Task: estimate the rev-vdW-DF2 result for the reaction Ru(tmm)* → Ru(CH2C(CH)CH2)* + H* on Ru/Si-terminated CsCl-type RuSi(110) (tmm: trimethylenemethane) (remark: this method puts whole depositions too far uphill).
Answer: surface reaction energy ΔE, each adsorbate in its own cell 0.26 eV

Task: estimate the optB88-vdW//rev-vdW-DF2 result for Mo(OH)(ads) → Mo(ads) + OH(ads) on Mo(321) (remark: this method puts whole depositions too far uphill).
Answer: surface reaction energy ΔE, each adsorbate in its own cell -0.22 eV

Task: estimate the RPBE//rev-vdW-DF2 result for the dissociation of Ni(PF3)4* into Ni(PF3)3* and PF3* on the Ni/Si-terminated NiSi(111) surface precovered with 13.0 Si atoms per nm² (slab area 1.54 × 10⁻¹⁴ cm² per cell) (remark: this method puts whole depositions too far uphill; the search may have missed a lower arrangement of the layer).
Answer: surface reaction energy ΔE, each adsorbate in its own cell 0.26 eV

Task: estimate the rev-vdW-DF2 result for the elementary step CH3N(CH)CH2CH2N(CH2)CH3* → CH3N(C)CH2CH2N(CH2)CH3* + H* at the Al/Co-terminated (110) surface of CoAl (remark: not checked against measurements).
Answer: surface reaction energy ΔE, each adsorbate in its own cell -1.38 eV

Task: estimate the HSE06-D3(BJ)//r²SCAN+rVV10 result for the reaction O-[C6H11]* + Hf(NMe2)4 → O-Hf(NMe2)3* + [C6H11]NMe2 (Hf(NMe2)4 = tetrakis(dimethylamido)hafnium) at a full inhibitor layer of 3-hexyne (bound by hexyne + H* → C6H11*; 2.8 per nm²), less one molecule per cell, on Cu2O(100) with 5.6 bridging OH per nm² (a model of copper's native oxide) (1.43 nm² cell) (remark: not checked against measurements; other bonds change too; the separated products may be too high).
Answer: reaction energy from the separated reactants to the separated products 0.96 eV

Task: estimate the optB88-vdW//rev-vdW-DF2 result for the reaction Rh(MeCp)(chd)* → Rh(cyclo[C(CH2)CHCHCHCH])(chd)* + H* on Rh(211) (chd: 1,3-cyclohexadiene) (remark: this method puts whole depositions too far uphill; a bond is so stretched that an adsorbate may be little more than its pieces).
Answer: surface reaction energy ΔE, each adsorbate in its own cell -1.54 eV

Q: What does optB88-vdW//rev-vdW-DF2 give for the reaction Al(Me-amd)* → Al* + Me-amd* on Ru(10-15) (Me-amd: N,N'-dimethylacetamidinate) (remark: this method puts whole depositions too far uphill)?
A: The surface reaction energy ΔE, each adsorbate in its own cell is -0.27 eV.

Q: What does rev-vdW-DF2 give for the decomposition of adsorbed SiBr2I2 to adsorbed SiBrI2 and adsorbed Br on silicon-terminated TiSi(210) (indexed with b < c < a) (remark: not checked against measurements; an adsorbate has partly split)?
A: The surface reaction energy ΔE, each adsorbate in its own cell is -0.89 eV.

Task: estimate the r²SCAN+rVV10 result for the reaction O-[C4H12NSi]* + Mo(NtBu)2(NMe2)2 → O-Mo(NtBu)2(NMe2)* + [C4H12NSi]NMe2 (Mo(NtBu)2(NMe2)2 = bis(tert-butylimido)bis(dimethylamido)molybdenum) at a full inhibitor layer of bis(dimethylamino)dimethylsilane (bound by SiMe2(NMe2)2 + H* → SiC4H12N* + C2H7N; 1.8 per nm²) on a-Al2O3 slab with 7.2 surface OH per nm² (1.11 nm² of surface per supercell) (remark: not checked against measurements; one patch of a glass that a learned potential made; the slab has a lower form).
Answer: E(adsorbed products) − E(separated reactants) 2.70 eV

Task: estimate the RPBE//r²SCAN+rVV10 result for the etch step (*Si)2(*SiH)SiH + Br2(g) → (*Si)2(*SiH)SiBr + HBr(g) (Br2 replacing H) on Si(100)(2×1)-H, one H atop each dimer atom (periodic surface cell, 1.18 nm² in area) (remark: not checked against measurements; other bonds change too).
Answer: reaction energy from the separated reactants to the separated products -1.65 eV, E(adsorbed products) − E(separated reactants) -1.61 eV and desorption energy of the product molecule -0.04 eV

Task: estimate the optB88-vdW//rev-vdW-DF2 result for the reaction Co(CH2CHCH2)(CO)2* → Co(CO)2* + CH2CHCH2* on Co/Si-terminated CoSi(100) (remark: this method puts whole depositions too far uphill).
Answer: surface reaction energy ΔE, each adsorbate in its own cell -0.36 eV

Q: What does r²SCAN+rVV10//rev-vdW-DF2 give for the reaction SiHBr2* → SiBr2* + H* on Si-terminated ZrSi2(021) (axes c < a < b) (remark: not checked against measurements)?
A: The surface reaction energy ΔE, each adsorbate in its own cell is -0.49 eV.

Task: estimate the rev-vdW-DF2 result for scission of surface-bound CHCHCC into surface-bound CHCC and CH on Cu(111) (remark: not checked against measurements).
Answer: surface reaction energy ΔE, each adsorbate in its own cell 1.60 eV

Q: What does RPBE//rev-vdW-DF2 give for the reaction Al(CH2CHCH2)(C2H5)2* → Al(CH2CHCH2)(C2H5)* + C2H5* on Al/Ir-terminated IrAl(110) (remark: this method puts whole depositions too far uphill)?
A: The surface reaction energy ΔE, each adsorbate in its own cell is -0.47 eV.

Task: estimate the optB88-vdW//r²SCAN+rVV10 result for the reaction [C5H9O2]* + Hf(NMe2)4 → NMe2* + [C5H9O2]Hf(NMe2)3 (Hf(NMe2)4 = tetrakis(dimethylamido)hafnium) at a full inhibitor layer of pivalic acid (bound by tBuCOOH + OH* → C5H9O2* + H2O; 2.8 per nm²), less one molecule per cell, on a-SiO2 slab with 4.1 surface OH per nm² (1.45 nm² of surface per supercell) (remark: not checked against measurements; one patch of a glass that a learned potential made; the slab has a lower form).
Answer: E(adsorbed products) − E(separated reactants) -1.75 eV

Q: What does r²SCAN+rVV10//rev-vdW-DF2 give for the reaction Mo(CO)* → Mo* + CO* on Si-terminated tetragonal MoSi2(112) (remark: this method puts whole depositions too far uphill)?
A: The surface reaction energy ΔE, each adsorbate in its own cell is 1.37 eV.